DFT results

Crystal & Space group & Case & Theory & a-axis length [Å] & Unit cell dimension b [Å] & Lattice constant c [Å] & ρ_calc [g/cm^3] & Average nearest-neighbor distance ⟨dNN⟩ [Å] & Minimum first-shell coordination distance d_min of C [Å] \\
\hline
C4H4Cl2HgN2O & P21/c & at 6 GPa & HSE06+D3 & 9.690 & 3.970 & 15.88 & 3.997 & 1.383 & 1.074 \\